* a-SiO<sub>2</sub> (4.1 F/nm²), etch step (*O)3SiF + ClF3(g) → (*O)2SiF2 + *OClF2 (ClF3 breaking the Si-O back bond), Si site with initial bond lengths Si-F 1.56 Å and Si-O 1.61, 1.62, 1.64 Å, breaking the 1.64 Å bond, 1.45 nm² cell: HSE06-D3(BJ)//r2SCAN+rVV10 (remark: not checked against measurements; one patch of a glass that a learned potential made; one site of one small amorphous model; the surface is metastable, as it has a lower form) adsorption energy ΔE<sub>ads</sub> of the unreacted species (more negative = more strongly bound) -0.38 eV, reaction energy ΔE<sub>r</sub> (product relative to isolated reactants) -1.20 eV, ΔE<sub>rxn</sub> (separated reactants → product, best site found) -1.87 eV